First-principles data

a bilayer of α-In2Se3 (fourfold side down) on α-In2Se3 (fourfold side up) sliding from AcBbA BcCaB to AcBbA CaAbC stacking, sites lettered from the bottom, anions in capitals; LDA (remark: not checked against measurements; a layer's own planes slip at some shifts, so it may keep its form only by symmetry; a change to the β form may be easier than sliding); sliding barrier 21.50 meV per unit cell; sliding barrier per area 1.566 meV/Å²
rutile TiO$_{2}$ with 2 Sc_Ti and 1 V_O per 8-f.u. cell, lowest-energy ordering found, stress-free Imm2 structure, ideal rutile setting with a ≤ b, clamped single-domain response at 0 K; LDA (remark: the same calculation in r2SCAN+rVV10 missed its lab check; undoped rutile TiO2 comes out much too soft); permittivity between fields of ±1 MV/cm (along c) 38.9; polarization induced by 1 MV/cm (along c) 3.36 μC/cm²; energy density stored at 1 MV/cm (along c) 1.68 J/cm³
NiAl (nickel monoaluminide) (Pm-3m), freestanding 0.4-nm-thick (110)-oriented thin film, 2 atomic layers thick, [1-10] transport direction, T = 300 K; r2SCAN (remark: not checked against measurements); ballistic conductance per width (Fermi level shifted by -0.2 eV) 7.47 G₀/nm; ballistic conductance per width (Fermi level shifted by -0.1 eV) 7.71 G₀/nm; ballistic conductance per width (Fermi level shifted by +0.1 eV) 7.03 G₀/nm; ballistic conductance per width (Fermi level shifted by +0.2 eV) 6.47 G₀/nm
benzotriazole adsorbed on bare monoclinic ZrO2(-111), undissociated, 0.75 molecules/nm²; r2SCAN+rVV10; net Bader charge on the adsorbate 0.07 e; vacuum level shift on adsorption -1.22 eV
a-InGaZnO$_{4}$ cooled at a rate of 3 × 10¹² K/s, In atom (neighbours O at 2.07, 2.09, 2.12 and 2.26 Å; nearest metal Ga at 2.81 Å; 2.02 Å from the defect) at an O vacancy holding one H (charge 0; as H on metal; the missing O was bonded to 2 In, 1 Ga and 1 Zn; nearest metals Zn at 1.9 Å, Ga at 1.9 Å, In at 2.0 Å, In at 2.4 Å and Zn at 3.2 Å); LAK on r2SCAN geometries (remark: not checked against measurements; a learned potential made the glass; it may ionize in a larger cell; the isotropic part lacks core polarization; this form is never the stable one in HSE06); isotropic ¹¹⁵In hyperfine coupling 1438 MHz; principal ¹¹⁵In hyperfine value (smallest in size) 1369 MHz; principal ¹¹⁵In hyperfine value (middle in size) 1376 MHz; principal ¹¹⁵In hyperfine value (largest in size) 1570 MHz
a stack of α-In2Se3-type Ga2Se3 (fourfold side up), α-In2Se3-type Ga2Se3 (fourfold side down) and α-In2Se3-type Ga2Se3 (fourfold side down) (bottom to top) in AcBbA BaAcB AbBcA stacking, sites lettered from the bottom, anions in capitals; rev-vdW-DF2 with spin-orbit coupling (remark: not checked against measurements; rough, as the gap is nearly or fully closed); share of the conduction band minimum on layer 2 from the bottom 50 %; share of the conduction band minimum on layer 3 from the bottom 8 %
bare Mo(110) surface, surface Mo atom (bonded to H and 10 Mo, and to B of the adsorbate; 0.1 Å above the adsorbate-free surface's top heavy atom; one of 3 alike) beside reacted B2H6 (split into B2H5 (on Mo) and H (on Mo)), adsorbed at a surface density of 0.89 × 10¹⁴ per cm²; r2SCAN on r2SCAN+rVV10 geometries (remark: other products may be lower); Bader charge of Mo (ground state) 0.19 e; Bader charge of Mo (with the core hole, counting its charge) -0.26 e; range of the initial-state Mo 3d5/2 shifts over the like atoms (highest less lowest) 0.21 eV
CF/Ge(100)-p(2×2), clean surface with buckled dimers, undissociated, 0.78 molecules/nm²; r2SCAN+rVV10 (remark: at best metastable, as a reacted form is lower in r2SCAN+rVV10); net Bader charge on the adsorbate -0.83 e; vacuum level shift on adsorption 0.09 eV; magnitude of the adsorbate's Hirshfeld spin moment 0.00 μB
the bcc Ta(110) / CsCl-type NiAl(110) junction, listed from the bottom up, matched at 6:4 surface cells, each crystal's close-packed rows turned from the last one's by 16°; r2SCAN (remark: an idealized interface); interlayer spacing (between the lower Ta and the upper NiAl) 2.31 Å; shortest Ta-Al distance (between the lower Ta and the upper NiAl) 2.78 Å; shortest Ta-Ni distance (between the lower Ta and the upper NiAl) 2.67 Å
SiMe2(NMe2)2 adsorbed on α-cristobalite SiO2(101) with 4.9 single silanols per nm², undissociated, 0.61 molecules/nm²; RPBE-D3//r2SCAN+rVV10 (remark: the same calculation in r2SCAN+rVV10 missed its lab check); adsorption energy (negative if bound) -0.99 eV
cyclo[CH$_{2}$CH$_{2}$CH$_{2}$CH$_{2}$CHCH]/RuAl(100) adsorption system (Al-terminated surface); detailed balance with unit sticking on optB88-vdW//rev-vdW-DF2 (remark: the same calculation in rev-vdW-DF2 missed its lab check on binding energies); log10 of the desorption rate constant in s⁻¹ (200 °C) 7.5; log10 of the desorption rate constant in s⁻¹ (300 °C) 9.2; log10 of the desorption rate constant in s⁻¹ (400 °C) 10.4
6-atom Mo cluster on TiN(111), with a full layer of O in the places of the next N, and H on one O in three, most stable isomer not lying flat on the surface; r2SCAN+rVV10 (remark: an idealized termination); shortest Mo-Mo distance within the cluster 2.33 Å; shortest distance to a surface O atom 2.16 Å; net Bader charge on the cluster 1.50 e; net Hirshfeld spin moment on the cluster 0.0 μB; adhesion energy against the free cluster frozen in this shape (positive if bound) 5.25 eV
theta-Al2O3 (C2/m), vacancy of Al next to a vacancy of O, charge -2, spin 1/2, on the Al site with 4 O at a mean 1.77 Å and the O site with 3 Al at a mean 1.83 Å, about Cs symmetry, nucleus: Al with 5 O at 1.85 to 1.99 Å, with the most spin, mean of 2 alike; HSE06 (remark: the isotropic part lacks core polarization); isotropic ²⁷Al hyperfine coupling a 316 MHz; axial ²⁷Al hyperfine coupling b (A∥ = a + 2b) 18.9 MHz
amorphous In-Zn-O with In:Zn = 1:5, Zn atom (bonded to 4 O; 2.76 Å from the defect) at interstitial H (charge +1; as a hydroxyl; nearest metals Zn at 2.4 Å, Zn at 2.4 Å, Zn at 2.4 Å, Zn at 2.5 Å and Zn at 2.5 Å); r2SCAN (remark: such values missed their lab check; a learned potential made the glass); quadrupole coupling C_Q of ⁶⁷Zn 26.9 MHz; field-gradient asymmetry η 0.58
silicon-I, manganese on a lattice site, charge -2, spin 5/2, about Td symmetry, nucleus: Si with 3 Si at 2.33 Å and 1 Mn at 2.43 Å, 2.43 Å from the atom with the most spin, mean of 4 alike; HSE06; net spin on the atom (in its Voronoi cell) 0.019 electrons; net s spin on the atom (in its PAW sphere) -0.010 electrons; net p spin on the atom (in its PAW sphere) -0.020 electrons; net d spin on the atom (in its PAW sphere) 0.009 electrons
pristine Ru(0001), dichlorobis(cyclopentadienyl)hafnium adsorbed on a full inhibitor layer of acetic acid (bound by AcOH → C2H3O2* + ½ H2; 7.6 per nm²), at a gas pressure of 10 Pa, in a 1.57 nm² simulation cell; transition-state theory on rev-vdW-DF2//r2SCAN+rVV10 (remark: not checked against measurements; with estimated vibrations); log10 of the equilibrium fractional coverage by the intact molecule, ignoring reactions (250 °C) -10.9